Calculated properties

clean Ti(0001), surface Ti atom (bonded to H and 9 Ti, and to O of the adsorbate; level with the adsorbate-free surface's top heavy atom) beside reacted MeOH (split into CH3O (on Ti) and H (on Ti)), at a coverage of 0.84/nm² | r²SCAN+rVV10 (remark: other products may be lower) | bond length Ti-H 1.97 Å | shortest bond length Ti-Ti 2.81 Å | longest bond length Ti-Ti 3.00 Å | bond length Ti-O (to the adsorbate) 2.10 Å